Computed values

We ran DFT (LDA) on Cu3Ni4 in R3, No. 146 (remark: doubtful: it includes the strain energy of another functional's geometry) and found that its formation energy per atom is 0.05 eV per atom.
When Cu2GeS2Te in Imm2, No. 44 (at 12 gigapascals) is calculated with DFT (LDA), the calculated smallest direct gap is 0.635 eV.
When LaSnSbS6 in P312 is calculated with DFT-PBEsol, the elastic tensor component C13 is 44.34 GPa, the elastic tensor component C33 is 76.51 GPa, the elastic tensor component C44 is 24.29 GPa, the νH is 0.363, the aggregate compressional wave velocity VP is 4.566 km s⁻¹ and the S-wave velocity of the polycrystalline material is 2.120 km s⁻¹.
When Ni3Ta in Fmmm, No. 69 is calculated with DFT-r2SCAN, the bulk modulus K is 242 GPa.
When In2O3 in P63/mmc, No. 194 is calculated with DFT-HSE06, the calculated energy gap is 2.21 eV. Experiment gives In2O3 (bixbyite, Ia-3) an optical gap of 3.71 eV.
We ran DFT-r2SCAN on Al6PdCa in P4/mmm, No. 123 (under biaxial strain of -2.4% in the (001) plane) and found that its lattice strain Δd/d0 of the (001) planes is 2.682 %.
We ran MS-B86bl on K2Cs2OCl2 in I4/mmm, No. 139 and found that its formation energy per atom is -1.53 eV per atom.
When CoCsS2 in Immm, No. 71 (-3.6% strain along [001], no Poisson relaxation) is calculated with DFT-r2SCAN, the min. optical phonon freq. at Γ (imag. as negative) is 20.88 cm^-1.
We ran DFT-r2SCAN on Al2MgS4 in P-42m, No. 111 and found that its density ρ is 2.244 g/cc, its average distance from each atom to its closest neighbor is 2.296 Å, its a-axis length is 5.178 Å, its c lattice constant is 5.700 Å and its Al–neighbour distance averaged over the 4 closest atoms is 2.271 Å.
When AlAgSeTe in I212121, No. 24 is calculated with DFT-r2SCAN, the bulk modulus K is 51 GPa.
When wurtzite AlP is calculated with LDA (VWN), the calculated smallest direct gap is 2.269 eV. In experiments on AlP (zincblende, F-43m), the smallest direct gap is 3.63 eV (4 K, optical).
When Ba2GeS4 in Ama2, No. 40 (with the lattice vectors of Ba2SiS4) is calculated with DFT-HSE06, the calculated smallest direct gap is 3.899 eV.